Relaxed structures from a DFT study of the ligand transfer F* + BBr3 → Br* + BFBr2, which hands Br to a top Al atom (originally bonded to 2 O and 2 F) on fluorinated α-Al2O3(0001), with 10.2 F per nm²

They can include metastable forms and reference structures, such as a clean host or a free molecule. Learned potentials proposed many of the starting structures, and made any amorphous part.

A slab (Al56BBr3F28O70), relaxed in r2SCAN+rVV10 with the first 42 atoms held:
158
Lattice="12.5758 0 0 -6.2879 10.891 0 0 0 27.5" pbc="T T F"
F 8.126 1.446 6.001
F 3.639 3.002 6.001
F -0.848 4.56 6
F 7.23 6.113 6.001
F 2.74 7.672 6
F -1.755 9.225 6
F 6.331 10.783 6
Al 0.031 0.167 7.603
Al 8.114 1.724 7.604
Al 3.624 3.28 7.603
Al -0.867 4.836 7.604
Al 7.217 6.391 7.604
Al 2.726 7.947 7.604
Al -1.766 9.503 7.603
F 8.436 0.029 8.319
F 3.944 1.584 8.319
F -0.547 3.14 8.318
F 7.538 4.697 8.318
F 3.046 6.253 8.318
F -1.445 7.808 8.318
F 6.639 9.364 8.318
O 11.106 0.622 8.385
O 1.325 1.072 8.357
O 6.614 2.178 8.385
O 9.409 2.628 8.357
O 2.123 3.734 8.385
O 4.918 4.184 8.357
O -2.368 5.29 8.385
O 0.427 5.74 8.357
O 5.716 6.846 8.385
O -4.065 7.295 8.357
O 1.225 8.402 8.385
O 4.02 8.852 8.357
O -3.267 9.957 8.384
O -0.472 10.407 8.357
Al 5.508 1.033 9.221
Al 1.017 2.589 9.221
Al 9.102 4.145 9.221
Al 4.61 5.701 9.221
Al 0.118 7.257 9.221
Al -4.372 8.813 9.221
Al 3.712 10.369 9.221
Al 2.663 0.47 9.543
Al 10.747 2.026 9.542
Al 6.255 3.581 9.543
Al 1.765 5.137 9.543
Al -2.728 6.693 9.543
Al 5.358 8.249 9.543
Al 0.866 9.805 9.542
O 4.289 0.109 10.468
O 6.814 0.524 10.486
O 9.61 0.899 10.465
O -0.203 1.667 10.467
O 2.32 2.083 10.486
O 5.118 2.456 10.466
O 7.882 3.223 10.467
O 10.406 3.638 10.487
O 0.627 4.012 10.467
O 3.39 4.778 10.468
O 5.915 5.194 10.488
O 8.711 5.568 10.468
O -1.102 6.334 10.467
O 1.424 6.749 10.488
O 4.221 7.123 10.468
O 6.984 7.889 10.47
O -3.068 8.306 10.49
O -0.27 8.679 10.467
O 2.493 9.444 10.468
O 5.018 9.86 10.488
O -4.762 10.235 10.468
Al 0.015 0.011 11.295
Al 8.098 1.565 11.292
Al 3.606 3.121 11.297
Al -0.884 4.678 11.293
Al 7.201 6.233 11.298
Al 2.71 7.788 11.295
Al -1.78 9.345 11.296
Al 5.373 1.032 11.823
Al 0.885 2.587 11.82
Al 8.966 4.143 11.821
Al 4.479 5.696 11.821
Al -0.014 7.254 11.82
Al -4.504 8.811 11.822
Al 3.581 10.364 11.819
O 8.359 0.137 12.649
O 11.153 0.513 12.627
O 1.1 0.929 12.648
O 3.855 1.699 12.637
O 6.664 2.067 12.623
O 9.188 2.484 12.645
O 2.17 3.627 12.629
O 4.694 4.042 12.649
O -2.324 5.185 12.628
O 0.202 5.599 12.648
O 5.763 6.737 12.633
O 1.274 8.292 12.628
O -3.219 9.855 12.635
O -0.692 10.266 12.649
O -0.628 3.252 12.65
O 7.454 4.806 12.654
O 2.967 6.361 12.651
O 8.289 7.155 12.654
O -1.524 7.924 12.651
O 3.799 8.707 12.65
O 6.561 9.473 12.655
Al 2.731 0.58 13.578
Al 10.81 2.125 13.576
Al 6.312 3.672 13.586
Al 1.831 5.234 13.577
Al -2.661 6.802 13.578
Al 5.424 8.348 13.582
Al 0.936 9.903 13.575
Al 12.46 0.006 13.888
Al 7.966 1.562 13.883
Al 3.481 3.111 13.897
Al -1.02 4.676 13.885
Al 7.067 6.224 13.894
Al 2.582 7.781 13.889
Al -1.911 9.36 13.894
O 6.874 0.414 14.734
O 2.349 1.981 14.729
O 7.667 3.079 14.748
O 10.452 3.534 14.733
O 5.959 5.082 14.741
O 1.471 6.642 14.734
O -3.015 8.212 14.738
O 5.064 9.756 14.738
O 4.086 0.004 14.754
F 9.535 1.014 14.799
O -0.43 1.52 14.759
F 5.03 2.538 14.769
F 0.547 4.131 14.798
O 3.167 4.63 14.765
F 8.634 5.683 14.812
O -1.326 6.191 14.76
F 4.145 7.231 14.806
O 6.765 7.743 14.766
F -0.343 8.787 14.796
O 2.274 9.296 14.761
F -4.838 10.35 14.81
Al 0.854 2.437 15.509
Al 8.95 3.984 15.512
Al 4.459 5.532 15.523
Al -0.031 7.095 15.507
Al -4.52 8.656 15.516
Al 3.56 10.212 15.511
Al 5.411 0.802 15.616
F 6.093 1.992 16.883
F 0.769 2.735 17.111
F 8.915 4.231 17.122
F 4.449 5.825 17.126
F -0.058 7.346 17.118
F -4.526 8.923 17.123
F 3.52 10.49 17.116
Br -0.974 10.402 17.681
B 5.463 1.636 18.193
Br 3.659 2.386 18.164
Br 6.636 1.952 19.663

A slab (Al56BBr3F28O70), relaxed in r2SCAN+rVV10 with the first 42 atoms held:
158
Lattice="12.5758 0 0 -6.2879 10.891 0 0 0 27.5" pbc="T T F"
F 8.126 1.446 6.001
F 3.639 3.002 6.001
F -0.848 4.56 6
F 7.23 6.113 6.001
F 2.74 7.672 6
F -1.755 9.225 6
F 6.331 10.783 6
Al 0.031 0.167 7.603
Al 8.114 1.724 7.604
Al 3.624 3.28 7.603
Al -0.867 4.836 7.604
Al 7.217 6.391 7.604
Al 2.726 7.947 7.604
Al -1.766 9.503 7.603
F 8.436 0.029 8.319
F 3.944 1.584 8.319
F -0.547 3.14 8.318
F 7.538 4.697 8.318
F 3.046 6.253 8.318
F -1.445 7.808 8.318
F 6.639 9.364 8.318
O 11.106 0.622 8.385
O 1.325 1.072 8.357
O 6.614 2.178 8.385
O 9.409 2.628 8.357
O 2.123 3.734 8.385
O 4.918 4.184 8.357
O -2.368 5.29 8.385
O 0.427 5.74 8.357
O 5.716 6.846 8.385
O -4.065 7.295 8.357
O 1.225 8.402 8.385
O 4.02 8.852 8.357
O -3.267 9.957 8.384
O -0.472 10.407 8.357
Al 5.508 1.033 9.221
Al 1.017 2.589 9.221
Al 9.102 4.145 9.221
Al 4.61 5.701 9.221
Al 0.118 7.257 9.221
Al -4.372 8.813 9.221
Al 3.712 10.369 9.221
Al 2.664 0.47 9.542
Al 10.746 2.025 9.543
Al 6.256 3.581 9.543
Al 1.764 5.138 9.543
Al -2.727 6.693 9.541
Al 5.357 8.249 9.541
Al 0.866 9.805 9.544
O 4.291 0.109 10.469
O 6.813 0.526 10.492
O 9.608 0.9 10.47
O -0.202 1.666 10.467
O 2.322 2.082 10.487
O 5.12 2.455 10.468
O 7.882 3.219 10.47
O 10.406 3.635 10.486
O 0.627 4.011 10.466
O 3.39 4.778 10.467
O 5.915 5.194 10.485
O 8.711 5.566 10.464
O -1.101 6.334 10.467
O 1.423 6.751 10.49
O 4.219 7.124 10.467
O 6.983 7.89 10.464
O -3.066 8.306 10.486
O -0.27 8.68 10.469
O 2.491 9.446 10.47
O 5.016 9.861 10.487
O -4.761 10.236 10.464
Al 0.015 0.01 11.291
Al 8.098 1.565 11.305
Al 3.609 3.121 11.295
Al -0.886 4.678 11.292
Al 7.201 6.234 11.29
Al 2.71 7.79 11.298
Al -1.781 9.345 11.298
Al 5.378 1.029 11.824
Al 0.885 2.586 11.819
Al 8.966 4.139 11.82
Al 4.475 5.698 11.819
Al -0.013 7.255 11.823
Al -4.503 8.811 11.816
Al 3.577 10.367 11.823
O 11.152 0.517 12.627
O 1.103 0.93 12.647
O 3.864 1.695 12.649
O 6.665 2.069 12.636
O -0.627 3.249 12.65
O 2.17 3.627 12.628
O 4.694 4.044 12.645
O 7.453 4.806 12.646
O -2.321 5.177 12.619
O 0.205 5.596 12.647
O 5.761 6.74 12.624
O 8.286 7.155 12.638
O 1.27 8.297 12.638
O 3.794 8.709 12.649
O 6.562 9.476 12.642
O -3.217 9.85 12.627
O 8.356 0.14 12.666
O 9.187 2.484 12.657
O 2.965 6.364 12.653
O -1.525 7.919 12.652
O -0.691 10.264 12.658
Al 2.73 0.569 13.581
Al 10.814 2.124 13.579
Al 6.318 3.682 13.583
Al 1.83 5.237 13.58
Al -2.668 6.791 13.573
Al 5.426 8.351 13.57
Al 0.931 9.909 13.595
Al 12.464 0.008 13.882
Al 7.966 1.564 13.909
Al 3.476 3.119 13.888
Al -1.017 4.669 13.882
Al 7.066 6.232 13.881
Al 2.577 7.786 13.895
Al -1.912 9.339 13.893
O 2.369 1.978 14.733
O 10.453 3.529 14.737
O 5.96 5.094 14.732
O -1.332 6.183 14.744
O 1.467 6.644 14.737
O -3.025 8.2 14.731
O 5.07 9.754 14.715
O 6.851 0.427 14.756
F 9.53 1.003 14.83
O -0.422 1.52 14.76
F 5.052 2.578 14.778
O 7.668 3.089 14.77
F 0.549 4.124 14.802
O 3.17 4.635 14.76
F 8.64 5.693 14.76
F 4.141 7.237 14.806
O 6.764 7.747 14.754
F -0.351 8.78 14.828
O 2.276 9.303 14.774
F -4.836 10.349 14.796
O -2.218 10.854 14.762
Al 5.345 0.882 15.535
Al 0.869 2.427 15.518
Al 8.959 4.01 15.509
Al 4.461 5.541 15.518
Al -0.043 7.073 15.511
Al -4.523 8.653 15.514
Al 3.583 10.199 15.517
F 5.164 1.275 17.104
F 0.842 2.696 17.122
F 8.953 4.472 17.074
F 4.444 5.811 17.123
F -0.121 7.209 17.131
F -4.54 8.934 17.116
F 3.719 10.391 17.131
Br 8.211 1.937 18.384
Br 0.761 9.721 18.369
B 8.183 0.172 19.103
Br 2.954 10.659 20.615

A slab (Al56BBr3F28O70), relaxed in r2SCAN+rVV10 with the first 42 atoms held:
158
Lattice="12.5758 0 0 -6.2879 10.891 0 0 0 27.5" pbc="T T F"
F 8.126 1.446 6.001
F 3.639 3.002 6.001
F -0.848 4.56 6
F 7.23 6.113 6.001
F 2.74 7.672 6
F -1.755 9.225 6
F 6.331 10.783 6
Al 0.031 0.167 7.603
Al 8.114 1.724 7.604
Al 3.624 3.28 7.603
Al -0.867 4.836 7.604
Al 7.217 6.391 7.604
Al 2.726 7.947 7.604
Al -1.766 9.503 7.603
F 8.436 0.029 8.319
F 3.944 1.584 8.319
F -0.547 3.14 8.318
F 7.538 4.697 8.318
F 3.046 6.253 8.318
F -1.445 7.808 8.318
F 6.639 9.364 8.318
O 11.106 0.622 8.385
O 1.325 1.072 8.357
O 6.614 2.178 8.385
O 9.409 2.628 8.357
O 2.123 3.734 8.385
O 4.918 4.184 8.357
O -2.368 5.29 8.385
O 0.427 5.74 8.357
O 5.716 6.846 8.385
O -4.065 7.295 8.357
O 1.225 8.402 8.385
O 4.02 8.852 8.357
O -3.267 9.957 8.384
O -0.472 10.407 8.357
Al 5.508 1.033 9.221
Al 1.017 2.589 9.221
Al 9.102 4.145 9.221
Al 4.61 5.701 9.221
Al 0.118 7.257 9.221
Al -4.372 8.813 9.221
Al 3.712 10.369 9.221
Al 2.663 0.469 9.544
Al 10.747 2.025 9.542
Al 6.255 3.581 9.543
Al 1.764 5.138 9.541
Al -2.728 6.694 9.543
Al 5.358 8.249 9.542
Al 0.865 9.805 9.544
O 4.289 0.108 10.472
O 6.812 0.524 10.489
O 9.61 0.9 10.467
O -0.202 1.665 10.468
O 2.322 2.081 10.487
O 5.118 2.454 10.467
O 7.881 3.221 10.467
O 10.406 3.637 10.486
O 0.627 4.011 10.465
O 3.39 4.778 10.464
O 5.916 5.193 10.485
O 8.711 5.567 10.466
O -1.103 6.336 10.467
O 1.423 6.75 10.486
O 4.221 7.124 10.464
O 6.985 7.891 10.467
O -3.067 8.307 10.492
O -0.272 8.68 10.47
O 2.493 9.445 10.467
O 5.017 9.861 10.488
O -4.76 10.236 10.47
Al 0.016 0.009 11.297
Al 8.098 1.565 11.296
Al 3.607 3.122 11.293
Al -0.884 4.679 11.291
Al 7.201 6.234 11.294
Al 2.71 7.788 11.292
Al -1.781 9.345 11.307
Al 5.373 1.029 11.824
Al 0.884 2.584 11.819
Al 8.967 4.142 11.82
Al 4.479 5.698 11.817
Al -0.016 7.256 11.821
Al -4.502 8.812 11.824
Al 3.58 10.365 11.819
O 11.154 0.514 12.627
O 6.663 2.068 12.627
O 9.186 2.484 12.648
O -0.629 3.25 12.647
O 2.169 3.626 12.624
O 4.693 4.043 12.641
O -2.324 5.183 12.625
O 0.201 5.598 12.641
O 2.967 6.363 12.643
O 5.764 6.738 12.623
O 8.29 7.153 12.649
O 1.272 8.296 12.627
O 3.799 8.709 12.647
O -3.217 9.852 12.645
O 8.358 0.139 12.652
O 1.104 0.93 12.655
O 3.859 1.694 12.652
O 7.455 4.805 12.651
O -1.524 7.922 12.66
O 6.562 9.476 12.651
O -0.694 10.265 12.662
Al 2.729 0.573 13.593
Al 10.811 2.124 13.577
Al 6.316 3.679 13.581
Al 1.83 5.237 13.57
Al -2.665 6.797 13.582
Al 5.425 8.349 13.576
Al 0.936 9.905 13.579
Al 12.461 0.005 13.891
Al 7.968 1.561 13.89
Al 3.474 3.121 13.885
Al -1.021 4.673 13.881
Al 7.066 6.226 13.886
Al 2.581 7.785 13.883
Al -1.911 9.346 13.913
O 6.864 0.415 14.739
O 2.363 1.986 14.744
O 10.451 3.531 14.73
O 5.959 5.088 14.733
O 1.475 6.642 14.716
O -3.028 8.203 14.745
O 5.062 9.756 14.732
F 9.535 1.013 14.806
O -0.424 1.521 14.758
F 5.047 2.578 14.762
O 7.662 3.077 14.76
F 0.553 4.135 14.778
O 3.169 4.635 14.758
F 8.633 5.68 14.801
O -1.328 6.186 14.756
F 4.144 7.234 14.794
O 6.759 7.743 14.75
F -0.35 8.773 14.834
O 2.273 9.297 14.761
F -4.838 10.346 14.82
O -2.208 10.872 14.785
Al 5.378 0.893 15.53
Al 0.855 2.446 15.508
Al 8.953 3.985 15.516
Al 4.459 5.542 15.515
Al -0.022 7.069 15.508
Al -4.534 8.643 15.527
Al 3.563 10.205 15.516
F 5.48 1.439 17.069
F 0.732 2.809 17.093
F 8.94 4.261 17.12
F 4.436 5.819 17.119
F 0.028 7.18 17.131
F -4.638 8.833 17.14
F 3.542 10.476 17.121
Br -1.458 9.433 18.204
Br 2.552 0.932 18.519
B 4.163 0.105 19.088
Br 5.096 0.776 20.586

A slab (Al56BrF27O70), relaxed in r2SCAN+rVV10 with the first 42 atoms held:
154
Lattice="12.5758 0 0 -6.2879 10.891 0 0 0 27.5" pbc="T T F"
F 8.126 1.446 6.001
F 3.639 3.002 6.001
F -0.848 4.56 6
F 7.23 6.113 6.001
F 2.74 7.672 6
F -1.755 9.225 6
F 6.331 10.783 6
Al 0.031 0.167 7.603
Al 8.114 1.724 7.604
Al 3.624 3.28 7.603
Al -0.867 4.836 7.604
Al 7.217 6.391 7.604
Al 2.726 7.947 7.604
Al -1.766 9.503 7.603
F 8.436 0.029 8.319
F 3.944 1.584 8.319
F -0.547 3.14 8.318
F 7.538 4.697 8.318
F 3.046 6.253 8.318
F -1.445 7.808 8.318
F 6.639 9.364 8.318
O 11.106 0.622 8.385
O 1.325 1.072 8.357
O 6.614 2.178 8.385
O 9.409 2.628 8.357
O 2.123 3.734 8.385
O 4.918 4.184 8.357
O -2.368 5.29 8.385
O 0.427 5.74 8.357
O 5.716 6.846 8.385
O -4.065 7.295 8.357
O 1.225 8.402 8.385
O 4.02 8.852 8.357
O -3.267 9.957 8.384
O -0.472 10.407 8.357
Al 5.508 1.033 9.221
Al 1.017 2.589 9.221
Al 9.102 4.145 9.221
Al 4.61 5.701 9.221
Al 0.118 7.257 9.221
Al -4.372 8.813 9.221
Al 3.712 10.369 9.221
Al 2.662 0.47 9.542
Al 10.747 2.026 9.542
Al 6.256 3.581 9.543
Al 1.764 5.138 9.543
Al -2.727 6.693 9.543
Al 5.357 8.249 9.543
Al 0.866 9.805 9.543
O 4.289 0.11 10.467
O 6.813 0.526 10.487
O 9.61 0.9 10.467
O -0.203 1.666 10.468
O 2.321 2.082 10.487
O 5.118 2.456 10.466
O 7.882 3.223 10.467
O 10.406 3.638 10.487
O 0.627 4.012 10.466
O 3.39 4.778 10.467
O 5.915 5.193 10.488
O 8.711 5.568 10.467
O -1.101 6.333 10.467
O 1.423 6.749 10.488
O 4.22 7.123 10.468
O 6.984 7.889 10.468
O -3.068 8.305 10.488
O -0.271 8.679 10.467
O 2.493 9.445 10.468
O 5.017 9.861 10.488
O -4.762 10.235 10.467
Al 0.015 0.01 11.295
Al 8.099 1.566 11.294
Al 3.608 3.122 11.294
Al -0.884 4.677 11.296
Al 7.201 6.233 11.296
Al 2.709 7.789 11.297
Al -1.781 9.345 11.295
Al 5.376 1.031 11.821
Al 0.884 2.587 11.82
Al 8.968 4.142 11.821
Al 4.477 5.698 11.821
Al -0.014 7.253 11.821
Al -4.505 8.809 11.821
Al 3.579 10.365 11.821
O 11.153 0.514 12.63
O 1.101 0.93 12.649
O 3.862 1.696 12.647
O 6.663 2.071 12.624
O 9.187 2.486 12.648
O 2.17 3.627 12.628
O 4.695 4.042 12.647
O -2.322 5.183 12.63
O 0.204 5.597 12.649
O 5.762 6.74 12.629
O 1.271 8.295 12.628
O -3.22 9.85 12.628
O -0.695 10.264 12.647
O 8.356 0.139 12.651
O -0.628 3.251 12.651
O 7.458 4.807 12.652
O 2.967 6.364 12.654
O 8.288 7.153 12.651
O -1.525 7.919 12.651
O 3.797 8.709 12.651
O 6.559 9.475 12.652
Al 2.729 0.571 13.578
Al 10.811 2.126 13.58
Al 6.319 3.68 13.58
Al 1.829 5.237 13.58
Al -2.661 6.795 13.58
Al 5.423 8.35 13.581
Al 0.93 9.906 13.579
Al 12.459 0.007 13.89
Al 7.965 1.562 13.888
Al 3.477 3.117 13.888
Al -1.016 4.674 13.89
Al 7.068 6.229 13.891
Al 2.577 7.786 13.892
Al -1.913 9.343 13.889
O 6.854 0.423 14.729
O 2.368 1.977 14.732
O 10.451 3.534 14.734
O 5.96 5.088 14.734
O 1.467 6.645 14.734
O -3.022 8.202 14.734
O 5.061 9.758 14.734
F 9.532 1.014 14.803
O -0.423 1.523 14.762
F 5.046 2.569 14.79
O 7.661 3.078 14.758
F 0.55 4.125 14.803
O 3.17 4.633 14.76
F 8.633 5.679 14.808
O -1.322 6.19 14.762
F 4.141 7.235 14.811
O 6.763 7.746 14.763
F -0.348 8.793 14.802
O 2.27 9.302 14.763
F -4.838 10.348 14.803
O -2.214 10.863 14.755
Al 5.362 0.867 15.543
Al 0.87 2.429 15.517
Al 8.951 3.982 15.518
Al 4.461 5.536 15.519
Al -0.032 7.099 15.518
Al -4.522 8.655 15.517
Al 3.561 10.211 15.517
F 0.856 2.699 17.121
F 8.932 4.249 17.123
F 4.444 5.803 17.124
F -0.048 7.37 17.122
F -4.537 8.928 17.121
F 3.541 10.484 17.121
Br 5.343 1.192 17.728

A slab (Al56BBr3F28O70), relaxed in r2SCAN+rVV10 with the first 42 atoms held:
158
Lattice="12.5758 0 0 -6.2879 10.891 0 0 0 27.5" pbc="T T F"
F 8.126 1.446 6.001
F 3.639 3.002 6.001
F -0.848 4.56 6
F 7.23 6.113 6.001
F 2.74 7.672 6
F -1.755 9.225 6
F 6.331 10.783 6
Al 0.031 0.167 7.603
Al 8.114 1.724 7.604
Al 3.624 3.28 7.603
Al -0.867 4.836 7.604
Al 7.217 6.391 7.604
Al 2.726 7.947 7.604
Al -1.766 9.503 7.603
F 8.436 0.029 8.319
F 3.944 1.584 8.319
F -0.547 3.14 8.318
F 7.538 4.697 8.318
F 3.046 6.253 8.318
F -1.445 7.808 8.318
F 6.639 9.364 8.318
O 11.106 0.622 8.385
O 1.325 1.072 8.357
O 6.614 2.178 8.385
O 9.409 2.628 8.357
O 2.123 3.734 8.385
O 4.918 4.184 8.357
O -2.368 5.29 8.385
O 0.427 5.74 8.357
O 5.716 6.846 8.385
O -4.065 7.295 8.357
O 1.225 8.402 8.385
O 4.02 8.852 8.357
O -3.267 9.957 8.384
O -0.472 10.407 8.357
Al 5.508 1.033 9.221
Al 1.017 2.589 9.221
Al 9.102 4.145 9.221
Al 4.61 5.701 9.221
Al 0.118 7.257 9.221
Al -4.372 8.813 9.221
Al 3.712 10.369 9.221
Al 2.662 0.47 9.543
Al 10.747 2.025 9.542
Al 6.256 3.581 9.543
Al 1.764 5.138 9.542
Al -2.727 6.693 9.543
Al 5.358 8.249 9.542
Al 0.866 9.805 9.542
O 4.288 0.111 10.468
O 6.813 0.526 10.488
O 9.61 0.9 10.467
O -0.203 1.665 10.469
O 2.321 2.082 10.488
O 5.119 2.457 10.468
O 7.883 3.222 10.468
O 10.406 3.637 10.488
O 0.627 4.012 10.467
O 3.392 4.776 10.468
O 5.915 5.192 10.488
O 8.712 5.567 10.467
O -1.101 6.334 10.468
O 1.422 6.75 10.485
O 4.221 7.123 10.465
O 6.985 7.89 10.467
O -3.067 8.305 10.488
O -0.272 8.679 10.466
O 2.492 9.446 10.466
O 5.017 9.861 10.487
O -4.763 10.235 10.468
Al 0.014 0.009 11.297
Al 8.099 1.566 11.296
Al 3.608 3.121 11.297
Al -0.884 4.678 11.295
Al 7.2 6.234 11.294
Al 2.71 7.789 11.292
Al -1.782 9.346 11.295
Al 5.376 1.032 11.823
Al 0.885 2.585 11.821
Al 8.969 4.142 11.821
Al 4.478 5.699 11.821
Al -0.014 7.255 11.819
Al -4.507 8.81 11.822
Al 3.579 10.365 11.82
O 11.152 0.514 12.63
O 3.863 1.699 12.65
O 6.663 2.073 12.628
O 2.17 3.628 12.629
O -2.321 5.182 12.63
O 0.203 5.598 12.648
O 2.96 6.363 12.636
O 5.77 6.738 12.621
O 8.292 7.153 12.65
O 1.272 8.294 12.627
O 3.796 8.71 12.644
O -3.22 9.85 12.629
O -0.695 10.264 12.647
O 8.357 0.14 12.652
O 1.102 0.929 12.651
O 9.187 2.485 12.651
O -0.626 3.251 12.652
O 4.696 4.045 12.657
O 7.459 4.807 12.654
O -1.524 7.919 12.651
O 6.557 9.472 12.655
Al 2.729 0.573 13.58
Al 10.813 2.125 13.579
Al 6.323 3.683 13.584
Al 1.829 5.244 13.57
Al -2.659 6.795 13.58
Al 5.415 8.34 13.586
Al 0.932 9.903 13.578
Al 12.457 0.001 13.891
Al 7.966 1.562 13.891
Al 3.474 3.12 13.893
Al -1.015 4.673 13.891
Al 7.074 6.236 13.886
Al 2.585 7.782 13.886
Al -1.913 9.344 13.889
O 6.854 0.421 14.727
O 2.365 1.981 14.735
O 10.452 3.532 14.733
O 5.971 5.103 14.741
O 1.471 6.646 14.731
F 4.159 7.213 14.747
O -3.019 8.202 14.735
O 5.06 9.753 14.737
F 9.53 1.01 14.811
O -0.425 1.519 14.762
F 5.044 2.561 14.801
O 7.661 3.079 14.765
F 0.547 4.124 14.809
O 3.16 4.649 14.755
F 8.638 5.681 14.806
O -1.32 6.19 14.762
O 6.767 7.747 14.762
F -0.348 8.792 14.807
O 2.272 9.297 14.76
F -4.839 10.348 14.812
O -2.218 10.863 14.755
Al 5.363 0.857 15.546
Al 0.864 2.43 15.517
Al 8.954 3.986 15.517
Al -0.028 7.098 15.515
Al -4.518 8.652 15.518
Al 3.56 10.205 15.518
Al 4.474 5.469 15.56
F 4.636 4.262 16.977
F 0.839 2.683 17.125
F 8.959 4.251 17.124
F 4.371 6.437 17.054
F -0.035 7.352 17.124
F -4.537 8.893 17.128
F 3.544 10.449 17.128
Br 5.374 1.046 17.749
B 4.511 5.24 18.099
Br 2.831 5.04 19.008
Br 6.18 5.443 19.027

A slab (Al56BBr3F28O70), relaxed in r2SCAN+rVV10 with the first 42 atoms held:
158
Lattice="12.5758 0 0 -6.2879 10.891 0 0 0 27.5" pbc="T T F"
F 8.126 1.446 6.001
F 3.639 3.002 6.001
F -0.848 4.56 6
F 7.23 6.113 6.001
F 2.74 7.672 6
F -1.755 9.225 6
F 6.331 10.783 6
Al 0.031 0.167 7.603
Al 8.114 1.724 7.604
Al 3.624 3.28 7.603
Al -0.867 4.836 7.604
Al 7.217 6.391 7.604
Al 2.726 7.947 7.604
Al -1.766 9.503 7.603
F 8.436 0.029 8.319
F 3.944 1.584 8.319
F -0.547 3.14 8.318
F 7.538 4.697 8.318
F 3.046 6.253 8.318
F -1.445 7.808 8.318
F 6.639 9.364 8.318
O 11.106 0.622 8.385
O 1.325 1.072 8.357
O 6.614 2.178 8.385
O 9.409 2.628 8.357
O 2.123 3.734 8.385
O 4.918 4.184 8.357
O -2.368 5.29 8.385
O 0.427 5.74 8.357
O 5.716 6.846 8.385
O -4.065 7.295 8.357
O 1.225 8.402 8.385
O 4.02 8.852 8.357
O -3.267 9.957 8.384
O -0.472 10.407 8.357
Al 5.508 1.033 9.221
Al 1.017 2.589 9.221
Al 9.102 4.145 9.221
Al 4.61 5.701 9.221
Al 0.118 7.257 9.221
Al -4.372 8.813 9.221
Al 3.712 10.369 9.221
Al 2.663 0.47 9.542
Al 10.746 2.026 9.542
Al 6.256 3.582 9.543
Al 1.764 5.137 9.541
Al -2.728 6.693 9.544
Al 5.358 8.249 9.543
Al 0.865 9.805 9.543
O 4.289 0.109 10.468
O 6.813 0.525 10.487
O 9.609 0.9 10.466
O -0.204 1.666 10.465
O 2.322 2.081 10.483
O 5.118 2.455 10.465
O 7.881 3.224 10.468
O 10.405 3.639 10.488
O 0.626 4.012 10.464
O 3.391 4.779 10.465
O 5.916 5.195 10.491
O 8.711 5.568 10.471
O -1.102 6.334 10.468
O 1.424 6.749 10.487
O 4.223 7.124 10.467
O 6.985 7.887 10.472
O -3.068 8.304 10.49
O -0.272 8.679 10.468
O 2.493 9.445 10.468
O 5.017 9.861 10.487
O -4.762 10.234 10.466
Al 0.015 0.01 11.292
Al 8.098 1.568 11.295
Al 3.607 3.122 11.29
Al -0.884 4.678 11.296
Al 7.202 6.233 11.305
Al 2.711 7.788 11.293
Al -1.783 9.345 11.298
Al 5.375 1.029 11.821
Al 0.881 2.585 11.816
Al 8.967 4.144 11.825
Al 4.482 5.698 11.82
Al -0.015 7.255 11.821
Al -4.505 8.808 11.822
Al 3.579 10.366 11.82
O 11.15 0.517 12.627
O 1.099 0.931 12.641
O 3.861 1.693 12.645
O 6.661 2.071 12.625
O 9.185 2.486 12.648
O -0.628 3.253 12.649
O 2.169 3.624 12.616
O 4.696 4.041 12.645
O -2.323 5.186 12.636
O 0.202 5.597 12.646
O 2.97 6.364 12.644
O 5.765 6.739 12.639
O 1.273 8.296 12.627
O 6.558 9.474 12.648
O -3.217 9.847 12.629
O -0.694 10.262 12.649
O 8.356 0.14 12.651
O 7.457 4.809 12.662
O 8.29 7.153 12.662
O -1.524 7.918 12.659
O 3.799 8.709 12.65
Al 2.725 0.568 13.578
Al 10.81 2.128 13.578
Al 6.315 3.68 13.585
Al 1.831 5.235 13.564
Al -2.66 6.795 13.591
Al 5.426 8.352 13.582
Al 0.933 9.906 13.578
Al 12.456 0.011 13.883
Al 7.963 1.563 13.889
Al 3.473 3.11 13.879
Al -1.016 4.674 13.893
Al 7.069 6.229 13.909
Al 2.582 7.787 13.885
Al -1.911 9.343 13.895
O 6.854 0.421 14.73
O 2.364 1.976 14.727
O 10.45 3.534 14.731
O 3.159 4.625 14.74
O 5.95 5.091 14.746
O 1.477 6.639 14.715
O -3.023 8.204 14.747
O 5.064 9.759 14.733
F 9.531 1.014 14.804
O -0.424 1.524 14.759
F 5.044 2.567 14.786
O 7.657 3.078 14.759
F 0.547 4.124 14.801
F 8.631 5.672 14.835
O -1.315 6.192 14.772
F 4.144 7.233 14.813
O 6.768 7.753 14.775
F -0.349 8.788 14.816
O 2.273 9.301 14.76
F -4.832 10.36 14.766
O -2.215 10.863 14.758
Al 5.361 0.868 15.542
Al 0.868 2.431 15.515
Al 8.952 3.968 15.53
Al 4.435 5.529 15.509
Al -0.01 7.093 15.511
Al -4.521 8.676 15.519
Al 3.562 10.211 15.516
F 0.855 2.703 17.119
F 8.963 4.112 17.149
F 4.298 5.727 17.12
F 0.105 7.346 17.116
F -4.555 9.16 17.083
F 3.546 10.474 17.122
Br 5.345 1.198 17.728
Br 6.824 6.481 18.426
Br -2.477 7.107 18.544
B -4.265 7.487 19.083
F -4.479 8.413 19.975
